Formula	Space group	Theory	DOS near EF (about ±0.2 eV) [states/eV per atom]
Hf2TiB6	P6/mmm	DFT-LDA	0.120